surface reaction HCOOH(ads) → CHOH(ads) + O(ads) on Ir(211) precovered with 1.6 ethylcyclopentadienyl groups per nm², surface cell area 1.82 nm² / RPBE//rev-vdW-DF2 (remark: not checked against measurements) / reaction energy (each species adsorbed separately) -0.77 eV